AgWO4 in P-1, #2 by r2SCAN+U -> net magnetic moment μ 0.0 μB per atom